According to RPBE//r²SCAN+rVV10, the etch step (*Ge)SiCl3 + H(g) → *Ge• + SiHCl3(g) (H• breaking the last Si-Ge back bond, from the Si side; once the site has reacted with 2 Cl2) on Si0.5Ge0.5(100)-(2×1), with one Cl on each dimer atom (at a site with one Si that starts bonded to Cl at 2.07, Cl at 2.07, Cl at 2.08, Cl at 2.69 and Ge at 2.55 Å, whose 2.55 Å bond breaks, 1.22 nm² cell) (remark: not checked against measurements; includes the strain of a crowded layer; one random arrangement of the alloy) has a reactant adsorption energy (negative if bound) of 0.05 eV and a ΔE$_{rxn}$ (separated reactants → separated products, best site found) of -5.36 eV.
According to RPBE//r²SCAN+rVV10, the reaction SiH3CH3(g) + H* → SiH2CH3* + H2(g) (exchange with a surface group; the two bonds swap partners) at a surface Ge atom on H-covered Ge(111) (lateral cell area of 1.25 nm²) (remark: not checked against measurements) has an adsorption energy before reaction (negative if bound) of 0.14 eV, an overall reaction energy, from separated reactants to separated products of 0.00 eV, an energy of the adsorbed products relative to the separated reactants, before desorption of 0.00 eV and an energy needed to release the adsorbed product into the gas phase of 0.00 eV.
According to ωB97M-V//r²SCAN+rVV10, the reaction O-H* + Ni(EtCp)2 → O-Ni(EtCp)* + EtCpH (first ligand exchange) on hydroxylated (101) surface of α-cristobalite SiO$_{2}$, 4.9 OH nm⁻², all single silanols (lateral cell area of 1.63 nm²) (remark: not checked against measurements) has an adsorption energy before reaction (negative if bound) of -0.86 eV, an overall reaction energy, from separated reactants to separated products of 0.21 eV, a reaction energy from separated reactants to separated products, best site found of 0.02 eV, an energy of the adsorbed products relative to the separated reactants, before desorption of -0.51 eV and an energy needed to release the adsorbed product into the gas phase of 0.72 eV.
According to HSE06-D3(BJ)//r²SCAN+rVV10 with a ωB97M-V cluster correction, the reaction N-H* + SiBr4 → N-SiBr3* + HBr (first ligand exchange) on β-Si$_{3}$N$_{4}$(0001) surface with 6.0 NH$_{2}$/nm² and 6.0 NH/nm² (lateral cell size 1.50 nm²) (remark: not checked against measurements) has a reactant adsorption energy (negative if bound) of -0.56 eV, an energy of the separated products relative to the separated reactants of -0.55 eV and a reaction energy ΔE$_{r}$ before product desorption, referenced to the separated reactants of -0.50 eV.
At the ωB97M-V//r²SCAN+rVV10 level, the ligand transfer F* + PCl3 → Cl* + PFCl2, which hands Cl to a top Ga atom (originally bonded to 3 F and 2 O) on F-terminated β-Ga$_{2}$O$_{3}$(010) (11.6 F/nm²) (A = 1.37 nm² per surface cell) (remark: not checked against measurements; the surface is metastable, as it has a lower form) shows an adsorption energy before reaction (negative if bound) of -0.82 eV, a net reaction energy including product desorption, relative to the separated reactants of -0.59 eV, a ΔE from separated reactants to adsorbed products, prior to desorption of -1.20 eV, an energy of the desorbed gaseous product relative to its adsorbed state of 0.61 eV and an energy of the separated products relative to the separated reactants, in the most stable surface configuration found of -0.73 eV.
According to r²SCAN+rVV10, the reaction H2O → OH* + H* (dissociative adsorption) on bare TiN(100) (1.16 nm² cell) (remark: not checked against measurements; its electronic state is in doubt) has an adsorption energy before reaction (negative if bound) of -0.72 eV and an energy of the product relative to the separated reactants of -0.58 eV.
At the HSE06-D3(BJ)//r²SCAN+rVV10 level, the reaction H2(g) → H* + H* (dissociative adsorption) at the two atoms of one dimer (bare As and bare As) on clean AlAs(001)-c(4×4)β surface (at the center dimer of a dimer block, 1.28 nm² supercell) (remark: not checked against measurements) shows an adsorption energy before reaction (negative if bound) of -0.06 eV.
At the r²SCAN+rVV10 level, the ligand transfer Cl* + CH3COOH → CH3COO* + HCl, which hands CH3COO to a top Mg atom (originally bonded to 5 Cl) on (10-14) facet of MgCl$_{2}$ (A = 1.56 nm² per surface cell) (remark: not checked against measurements) shows an adsorption energy before reaction (negative if bound) of -1.17 eV, a net reaction energy including product desorption, relative to the separated reactants of -0.01 eV, a ΔE from separated reactants to adsorbed products, prior to desorption of -0.38 eV, an energy of the desorbed gaseous product relative to its adsorbed state of 0.38 eV and an energy of the separated products relative to the separated reactants, in the most stable surface configuration found of -0.26 eV.
According to r²SCAN+rVV10, the reaction O-H* + Cu(acac)2 → O-Cu(acac)* + Hacac (first ligand exchange) on hydroxylated m-HfO$_{2}$(-111) (2.3 terminal OH nm⁻², 2.3 bridging OH nm⁻²) (lateral cell area of 1.31 nm²) (remark: not checked against measurements) has an adsorption energy before reaction (negative if bound) of -2.46 eV, an overall reaction energy, from separated reactants to separated products of -0.45 eV, a reaction energy from separated reactants to separated products, best site found of -0.68 eV, an energy of the adsorbed products relative to the separated reactants, before desorption of -1.36 eV and an energy needed to release the adsorbed product into the gas phase of 0.91 eV.
According to r²SCAN+rVV10, the ligand transfer F* + Sn(acac)2 → acac* + SnF(acac), which hands acac to a top Sn atom (originally bonded to 5 O and 1 F) on rutile SnO$_{2}$(110) fluorinated to a coverage of 9.3 F atoms/nm² (A = 1.29 nm² per surface cell) (remark: not checked against measurements; a structure isn't fully relaxed; its electronic state is in doubt; sensitive to the slab's thickness) has an adsorption energy before reaction (negative if bound) of -3.79 eV.
At the HSE06-D3(BJ)//r²SCAN+rVV10 level, the etch step PF3(g) → F (on 1 Si) + PF2 (on 1 Si), with the surface's Si-Si and Si-Si parted, and Si-Si formed (PF3 breaking its P-F bond) on bare Si(111)-(2×2) with adatoms and rest atoms (A = 1.54 nm² per surface cell) (remark: not checked against measurements) shows an adsorption energy before reaction (negative if bound) of -0.42 eV, an E(product) − E(separated reactants) of -1.91 eV and an energy of the lowest-lying product found for the same dissociation relative to the separated reactants (connectivity may differ from that written) of -2.19 eV.
According to HSE06-D3(BJ)//r²SCAN+rVV10, the ligand transfer O* + PCl3 → O-PCl2* + Cl*, which hands Cl to a top Zr atom (originally bonded to 6 O) on m-ZrO$_{2}$(-111), clean surface (A = 1.33 nm² per surface cell) (remark: not checked against measurements) has an adsorption energy before reaction (negative if bound) of -1.24 eV.
According to RPBE//r²SCAN+rVV10, the reaction N2H4(g) + C2H5* → N2H3* + C2H6(g) (exchange with a surface group; the molecule's H atom bonds to the surface group's C atom, and the rest of the molecule stays on the surface) at a surface Al atom on otherwise H-covered AlN(0001) (H on three top atoms in four, a neighbouring Al bears H, 1.00 nm² cell) (remark: not checked against measurements; the surface rearranged as it relaxed) has a reactant adsorption energy (negative if bound) of -1.61 eV, an energy of the separated products relative to the separated reactants of -2.36 eV, a reaction energy ΔE$_{r}$ before product desorption, referenced to the separated reactants of -2.25 eV and an energy change on desorption of the product molecule (adsorbed → gas) of -0.12 eV.
At the r²SCAN+rVV10 level, the ligand transfer F* + SiCl3(CH3) → Cl* + SiFCl2(CH3), which hands Cl to a top Al atom (originally bonded to 2 O and 2 F) on fluorinated α-Al$_{2}$O$_{3}$(0001), θ(F) = 10.2 nm⁻² (A = 1.37 nm² per surface cell) (remark: not checked against measurements; the starting site has a lower form) shows an adsorption energy before reaction (negative if bound) of -0.54 eV, a net reaction energy including product desorption, relative to the separated reactants of -0.32 eV, a ΔE from separated reactants to adsorbed products, prior to desorption of -0.57 eV and an energy of the desorbed gaseous product relative to its adsorbed state of 0.25 eV.
According to rev-vdW-DF2//r²SCAN+rVV10, the reaction O-H* + AlMe2(OiPr) → O-AlMe(OiPr)* + CH4 (first ligand exchange) on hydroxylated anatase TiO$_{2}$(001) with 4.7×10¹⁴ cm⁻² terminal OH groups (lateral cell area of 1.28 nm²) (remark: not checked against measurements) has an adsorption energy before reaction (negative if bound) of -1.86 eV, an overall reaction energy, from separated reactants to separated products of -2.64 eV, a reaction energy from separated reactants to separated products, best site found of -3.30 eV, an energy of the adsorbed products relative to the separated reactants, before desorption of -2.79 eV and an energy needed to release the adsorbed product into the gas phase of 0.15 eV.
According to r²SCAN+rVV10, the reaction NH3(g) → NH2* + H* (dissociative adsorption; NH2 goes to the Ge atom and H to the Sn atom) at the two atoms of one dimer (bare Ge and bare Sn) on bare germanium (001) wafer surface, 2×1 reconstructed (lateral cell area of 2.56 nm²) (remark: not checked against measurements) has an adsorption energy before reaction (negative if bound) of -1.26 eV and an energy of the product relative to the separated reactants of -0.62 eV.
According to RPBE//r²SCAN+rVV10, the reaction NH3(g) → NH2* + H* (dissociative adsorption; NH2 goes to the Ga atom and H to the N atom) at two top atoms that face each other across a trough (bare Ga and bare N) on clean GaN(10-10) (1.32 nm² cell) (remark: not checked against measurements) has an adsorption energy before reaction (negative if bound) of -1.04 eV and an energy of the product relative to the separated reactants of -1.09 eV.
At the rev-vdW-DF2//r²SCAN+rVV10 level, the reaction Al(CH3)3(g) → Al(CH3)2* + CH3* (dissociative adsorption; Al(CH3)2 goes to the N atom and CH3 to the In atom) at two top atoms that face each other across a trough (bare In and bare N) on clean InN(10-10) (1.61 nm² cell) (remark: not checked against measurements) shows an adsorption energy before reaction (negative if bound) of -2.14 eV and an energy of the product relative to the separated reactants of -2.19 eV.
According to ωB97M-V//r²SCAN+rVV10, the ligand transfer F* + SiCl4 → Cl* + SiFCl3, which hands Cl to a top In atom (originally bonded to 6 F; already with 1 Cl in place of as many F) on (01-12) facet of InF$_{3}$ (A = 1.17 nm² per surface cell) (remark: not checked against measurements) has an adsorption energy before reaction (negative if bound) of -0.49 eV and an energy of the separated products relative to the separated reactants, in the most stable surface configuration found of -0.52 eV.
According to r²SCAN+rVV10, the etch step HF(g) → F (on 1 W) + H (on 1 N) (HF splitting its H-F bond, starting over W and N) on bare tetragonal W2N(001), of the β-Mo2N type (1.46 nm² cell) (remark: not checked against measurements; its electronic state is in doubt; the surface is metastable, as it has a lower form) has an adsorption energy before reaction (negative if bound) of -0.62 eV.
According to rev-vdW-DF2//r²SCAN+rVV10, the reaction AsH3(g) + CH3* → AsH2* + CH4(g) (exchange with a surface group; the molecule's H atom bonds to the surface group's C atom, and the rest of the molecule stays on the surface) at a surface In atom at the trench's edge on otherwise clean InAs(001)-β2(2×4) (a neighbouring As bears H, 2.96 nm² cell) (remark: not checked against measurements) has an adsorption energy before reaction (negative if bound) of -0.44 eV, an overall reaction energy, from separated reactants to separated products of -0.74 eV, a reaction energy from separated reactants to separated products, best site found of -1.15 eV, an energy of the adsorbed products relative to the separated reactants, before desorption of -0.92 eV and an energy needed to release the adsorbed product into the gas phase of 0.18 eV.
At the HSE06-D3(BJ)//r²SCAN+rVV10 level, the reaction N2H4 → NHNH2* + H* (dissociative adsorption) on bare wurtzite ZnO(10-10) (1.34 nm² cell) (remark: not checked against measurements) shows an adsorption energy before reaction (negative if bound) of -1.84 eV and an energy of the product relative to the separated reactants of -1.63 eV.
According to ωB97M-V//r²SCAN+rVV10, the ligand transfer F* + CH3COOH → CH3COO* + HF, which hands CH3COO to a top Li atom (originally bonded to 5 F) on (100) facet of LiF (A = 1.18 nm² per surface cell) (remark: not checked against measurements) has an adsorption energy before reaction (negative if bound) of -0.60 eV.
At the HSE06-D3(BJ)//r²SCAN+rVV10 level, the ligand transfer F* + SiHCl(CH3)2 → H* + SiFCl(CH3)2, which hands H to a top Zr atom (originally bonded to 6 F) on β-ZrF$_{4}$ (100) facet (A = 1.54 nm² per surface cell) (remark: not checked against measurements) shows an adsorption energy before reaction (negative if bound) of -0.71 eV, a net reaction energy including product desorption, relative to the separated reactants of 0.98 eV, a ΔE from separated reactants to adsorbed products, prior to desorption of -0.15 eV and an energy of the desorbed gaseous product relative to its adsorbed state of 1.13 eV.